| crystal | symmetry | case | observed | functional | remark | result |
|---|---|---|---|---|---|---|
| rutile titania | - | (100) surface plane, 9.2 Å thick film | TiO2 (rutile, P42/mnm): electron affinity = 4 eV | GGA-PBE | - | electron affinity 5.34 eV |
| NbW3C4 | #44 | (100) surface plane, 7.4 Å thick film | - | GGA-PBE | - | surface energy 3.30 J/m² |
| CsSrBr2Cl | #6 | - | - | GGA-PBEsol | - | hole mass (harmonic mean over directions) 1.773 m_e; shear modulus (Hill average) 6.56 GPa; Young's modulus (Hill average) 17.47 GPa; highest zone-centre vibration of the computed cell 239.7 cm⁻¹; Poisson's ratio (Hill average) 0.332; longitudinal speed of sound in a polycrystal 2.727 km/s |
| WMo2S3Se3 | #8 | nanosheet, thickness 1 layer | - | SevenNet-l3i5+D3(BJ) (machine-learned potential) | - | cleavage energy 0.55 J/m² |
| Sc3InAlN5 | #107 | - | - | DFT-LDA | doubtful: the gap is so narrow that the bands may be inverted | hole mass (harmonic mean over directions) 0.336 m_e |
| SnSiO4 | #4 | P at the O position (P_O) (site 1 of 4), substitution level 1/16 | - | BLYP | - | net spin moment of the cell 1 μB; largest spin moment on one atom 0.744 μB |
| TaMoS4 | #187 | neutral vacancy on the Ta sublattice (V_Ta), 24-atom supercell | - | r²SCAN+rVV10 | - | density of states within about 0.4 eV of the Fermi level 0.275 states/eV per atom |
| TiSn2Se6 | #12 | nanosheet, thickness 1 layer | - | GGA-PBE | - | density of states within about 0.2 eV of the Fermi level 0.240 states/eV per atom |
| PdAg2ZnAl4 | #38 | (010) surface plane, 4.5 Å thick film | - | GGA-PBEsol | - | surface energy 1.25 J/m² |
| copper | - | (111) surface plane, 12.6 Å thick film | Cu (Fm-3m): mean surface energy = 1.7 J/m² (solid-vapor) | RPBE | doubtful: it includes the strain energy of another functional's geometry | surface energy 1.06 J/m² |
| gadolinium mononitride | #225 | (001) surface plane, 14.8 Å thick film | - | SevenNet-0 (machine-learned potential) | - | surface energy 0.73 J/m² |
| Ta2VC3 | #139 | - | - | GGA-PBE | - | density of states within about 0.4 eV of the Fermi level 0.416 states/eV per atom |
| VTiO4 | Cmmm | - | - | BLYP | - | density of states within about 0.4 eV of the Fermi level 0.442 states/eV per atom; spin polarisation near the Fermi level 96.10 %; largest spin moment on one atom 0.971 μB |
| In2SbAs | #122 | - | - | RPBE+D3 | - | density of states within about 0.4 eV of the Fermi level 0.437 states/eV per atom |
| TiSnSe4 | #10 | - | - | LDA (VWN) | - | density of states within about 0.2 eV of the Fermi level 0.310 states/eV per atom |
| Hf2SiGeO8 | #2 | - | - | PW91 | doubtful: it includes the strain energy of another functional's geometry | energy of mixing from Hf3GeO8 and Si3GeO8 in the C2/m structure 64.64 meV/atom |